r2SCAN predicts that Ti$_{24}$Ga$_{6}$Ge$_{6}$O [P-62m, #189] (without spin polarization) has a density of 5.81 g/cm³, a cohesive energy of 4.81 eV/atom and a states at Fermi level of 0.599 per eV per atom. r2SCAN gives Th$_{3}$PaAl$_{8}$ [P6/mmm, #191] a density of 6.85 g/cm³, an energy above competing phases of 45 meV/atom, a cohesive energy of 4.83 eV/atom and a states at Fermi level of 0.21 per eV per atom. r2SCAN gives La$_{3}$Si$_{4}$ [Immm, #71] a density of 5.23 g/cm³, an energy above competing phases of -6 meV/atom, a cohesive energy of 5.13 eV/atom and a states at Fermi level of 0.53 per eV per atom. r2SCAN predicts that RuSbAs [P2$_{1}$2$_{1}$2$_{1}$, #19] has a density of 8.63 g/cm³, an energy above competing phases of 24 meV/atom and a cohesive energy of 4.25 eV/atom. Experiment gives RuSbAs (loellingite, Pnnm) a density of 8.45 g/cm³ (298 K). r2SCAN predicts that MnHfO$_{3}$ [R-3, #148] has a density of 7.72 g/cm³, an energy above competing phases of 54 meV/atom and a cohesive energy of 6.61 eV/atom. r²SCAN+U predicts that CuScTi$_{11}$O$_{24}$ [P-1, #2] has a density of 3.98 g/cm³ and an energy above competing phases of 34 meV/atom. r²SCAN+rVV10 gives Tb$_{3}$Mg$_{2}$B$_{4}$ [P-3m1, #164] a density of 6.25 g/cm³, an energy above competing phases of 37 meV/atom and a states at Fermi level of 0.57 per eV per atom. r²SCAN+rVV10 predicts that CaCdSe$_{2}$ [R-3m, #166] has a density of 5.32 g/cm³, an energy above competing phases of 59 meV/atom and a cohesive energy of 3.70 eV/atom. r2SCAN gives TiNi6Pt4ZnAl8 [I-4] a density of 9.33 g/cm³, an energy above competing phases of 50 meV/atom, a cohesive energy of 5.04 eV/atom and a states at Fermi level of 0.42 per eV per atom. r2SCAN gives Gd$_{2}$O$_{2}$(SeO$_{4}$) [C2/c, #15] a density of 7.04 g/cm³, an energy above competing phases of -65 meV/atom and a cohesive energy of 5.56 eV/atom. r2SCAN predicts that ScRhO$_{3}$ [P2$_{1}$/c, #14] has a density of 6.07 g/cm³, an energy above competing phases of 86 meV/atom and a cohesive energy of 5.89 eV/atom. r²SCAN+U gives MoSiO$_{5}$ [P4/n, #85] a density of 3.96 g/cm³ and an energy above competing phases of 35 meV/atom. r²SCAN+rVV10 gives Rh$_{4}$SnBi$_{4}$Sb$_{3}$ [P1, #1] a density of 10.32 g/cm³, an energy above competing phases of 28 meV/atom, a cohesive energy of 4.13 eV/atom and a states at Fermi level of 0.33 per eV per atom. r²SCAN+rVV10 predicts that CsPtGa$_{2}$ [R-3m, #166] has a density of 7.18 g/cm³, an energy above competing phases of -7 meV/atom, a cohesive energy of 3.71 eV/atom and a states at Fermi level of 0.29 per eV per atom. r2SCAN predicts that Sr$_{2}$LaCu$_{2}$O$_{7}$ [I4/mmm, #139] has a density of 6.24 g/cm³, an energy above competing phases of 16 meV/atom, a cohesive energy of 5.07 eV/atom and a states at Fermi level of 0.17 per eV per atom. HSE06 gives Si$_{39}$C$_{41}$ [P-4m2, #115] a density of 3.24 g/cm³ and an energy above competing phases of 43 meV/atom. r2SCAN predicts that Y3Hf4N8 [R-3m] has a density of 9.32 g/cm³, an energy above competing phases of 100 meV/atom, a cohesive energy of 6.94 eV/atom and a states at Fermi level of 0.07 per eV per atom. r²SCAN+rVV10 gives LaTi$_{2}$Bi$_{2}$O$_{2}$ [P4/nmm, #129] a density of 7.81 g/cm³, an energy above competing phases of 87 meV/atom, a cohesive energy of 5.48 eV/atom and a states at Fermi level of 0.31 per eV per atom. r2SCAN gives Co2IrPd4 [Amm2] a density of 12.61 g/cm³, an energy above competing phases of 98 meV/atom, a cohesive energy of 4.63 eV/atom and a states at Fermi level of 0.74 per eV per atom. r2SCAN gives YCu$_{4}$In [F-43m, #216] (without spin polarization) a density of 8.22 g/cm³, a cohesive energy of 3.99 eV/atom and a states at Fermi level of 0.035 per eV per atom. r2SCAN predicts that Sr$_{2}$Pd$_{6}$Si [Fm-3m, #225] has a density of 8.38 g/cm³, an energy above competing phases of 9 meV/atom, a cohesive energy of 4.35 eV/atom and a states at Fermi level of 0.35 per eV per atom. r2SCAN predicts that Sc$_{2}$TiAl$_{6}$ [I4$_{1}$/amd, #141] has a density of 3.21 g/cm³, an energy above competing phases of 43 meV/atom, a cohesive energy of 4.28 eV/atom and a states at Fermi level of 0.42 per eV per atom. r2SCAN predicts that NbMoB$_{4}$ [P6/mmm, #191] has a density of 7.16 g/cm³, an energy above competing phases of 102 meV/atom, a cohesive energy of 6.63 eV/atom and a states at Fermi level of 0.39 per eV per atom. r²SCAN+rVV10 predicts that chalcopyrite BeGeP$_{2}$ has a density of 3.44 g/cm³, an energy above competing phases of -41 meV/atom and a cohesive energy of 4.10 eV/atom. r²SCAN+rVV10 gives MgIn$_{10}$Se$_{10}$S$_{6}$ [R-3m, #166] a density of 5.31 g/cm³, an energy above competing phases of 32 meV/atom and a cohesive energy of 3.47 eV/atom. r²SCAN+U gives TlAl$_{7}$Cr$_{7}$GeSb$_{8}$O$_{48}$ [Cmm2, #35] a density of 5.83 g/cm³ and an energy above competing phases of 43 meV/atom. r²SCAN+rVV10 gives In$_{2}$SnS$_{4}$ [Pnma, #62] a density of 5.14 g/cm³, an energy above competing phases of 15 meV/atom and a cohesive energy of 3.69 eV/atom. In experiments on In11Sn5.5S22 (alloy), the density is 4.98 g/cm³ (single crystal, experimental density). r2SCAN gives Co3BeAl2 [P4/mmm] a density of 6.40 g/cm³, an energy above competing phases of 12 meV/atom, a cohesive energy of 4.60 eV/atom and a states at Fermi level of 0.25 per eV per atom. PBEsol gives Ti$_{2}$Rh$_{3}$GeSb$_{3}$ [P3m1, #156] a density of 8.24 g/cm³ and a states at Fermi level of 0.36 per eV per atom. r²SCAN+rVV10 predicts that Sr7PbS8 [Fm-3m] has a density of 4.12 g/cm³, an energy above competing phases of 5 meV/atom and a cohesive energy of 4.84 eV/atom. r2SCAN gives Cu$_{7}$Se$_{4}$ [Cmm2, #35] a density of 7.03 g/cm³, an energy above competing phases of 65 meV/atom, a cohesive energy of 3.51 eV/atom and a states at Fermi level of 0.69 per eV per atom. r2SCAN predicts that Lu$_{15}$Co$_{16}$Ni$_{17}$ [F-43m, #216] has a density of 10.97 g/cm³, an energy above competing phases of 59 meV/atom, a cohesive energy of 4.86 eV/atom and a states at Fermi level of 0.78 per eV per atom.